DFT results

LiCdF$_{3}$ [Pm$\bar{3}$m]; r²SCAN; volume per atom 16 Å³/atom